Calculated properties

Al2O3(0001) (α phase, clean surface), surface Al atom (bonded to 3 O, and to Se of the adsorbate; 0.3 Å above the adsorbate-free surface's top heavy atom) beside intact adsorbed H2Se, at a coverage of 0.73/nm²
functional: HSE06 ΔSCF on r²SCAN+rVV10 geometries
remark: its lab check passed, but had no case like this; its calibration, in a metal, may not carry over; at best metastable, as a reacted form is lower
Al 2p3/2 BE (vs. E_vac of the adsorbate-free surface, one-point calibration to experiment): 78.49 eV

bare Al(111), surface Al atom (bonded to 9 Al, and to Si of the adsorbate; 0.2 Å above the adsorbate-free surface's top heavy atom) beside the adsorbed product of the step SiH4 → SiH3* + H*, coverage 0.91 per nm²
functional: PBEsol ΔSCF on r²SCAN+rVV10 geometries
remark: its lab check passed, but had no case like this; the product may have lower forms
Al 2p3/2 binding energy (referenced to the Fermi level, calibrated to one measured line): 72.52 eV
XPS chemical shift of Al 2p3/2 from the substrate component: -0.12 eV

bare AlN(10-10), surface Al atom (bonded to 3 N, and to O of the adsorbate; level with the adsorbate-free surface's top heavy atom; Al-N 1.78 to 1.92 Å, Al-adsorbate O 1.82 Å) beside intact adsorbed W(CO)6, coverage 1.08 per nm²
functional: HSE06 ΔSCF on r²SCAN+rVV10 geometries
remark: its lab check passed, but had no case like this; its calibration, in a metal, may not carry over; at best metastable, as a reacted form is lower; a bond of the surface opens
Al 2p3/2 BE (vs. E_vac of the adsorbate-free surface, one-point calibration to experiment): 77.48 eV